Simulation summary

zinc-blende CdS, Te_Cd, 1 in 16 | PBEsol+D3(BJ) (remark: doubtful: it includes the strain energy of another functional's geometry) | substitutional energy: 2.79 eV
tetragonal BaSrGa₂Al₂ [P4mm, tetragonal], Li_Ga (site 1 of 2), 1 in 8 | LDA (remark: doubtful: it includes the strain energy of another functional's geometry) | substitutional energy: 1.45 eV
trigonal Cd₃HgZn₂S₆ [P3m1, trigonal], P_S (site 5 of 6), 1 in 18 | SevenNet-l3i5 (machine-learned potential) | substitutional energy: 1.29 eV
Al3PAs2 [Pm], Te substituting for P (site 1 of 2), 1 in 8 | AM05 (remark: doubtful: it includes the strain energy of another functional's geometry) | substitutional energy: 1.19 eV
double perovskite Ba₂YSbO₆, Sn_Sb, 1 in 4 | LDA (remark: doubtful: it includes the strain energy of another functional's geometry) | substitutional energy: 1.44 eV
monoclinic Hg₅SeTe₄ [Cm, monoclinic], Ag_Hg (site 5 of 5), 1 in 15 | BEEF-vdW (remark: doubtful: it includes the strain energy of another functional's geometry) | substitutional energy: 0.20 eV
orthorhombic Y₂Pd₄GaSn₃ [C222, orthorhombic], Pt_Pd (site 2 of 3), 1 in 12 | PBEsol | substitutional energy: -0.04 eV
monoclinic W₂OF₈ [C2/m, monoclinic], Ta_W, 1 in 6 | r2SCAN (remark: doubtful: it includes the strain energy of another functional's geometry) | substitutional energy: -3.68 eV
rhombohedral Zn₂GeO₄ [R3̄, rhombohedral], Bi_Ge, 1 in 6 | SevenNet-l3i5 (machine-learned potential) | substitutional energy: 3.52 eV
tetragonal Mg₃RhAg₂ [P4/mmm, tetragonal], Mn_Mg (13-fold site), 1 in 12 | r2SCAN | substitutional energy: 0.30 eV
L12 TiRh₃, Pd_Rh, 1 in 24 | r²SCAN+SOC | substitutional energy: 0.09 eV
rhombohedral Nb₂Cr₃Fe [R3̄m, rhombohedral], Ta_Nb, 1 in 8 | r2SCAN | substitutional energy: -0.22 eV